First-principles data

With PBEsol, we obtain for ordered Cs0.5Li0.5I [#71] an average high-frequency dielectric constant of 3.237 and a static refractive index n(0) averaged over directions of 1.799.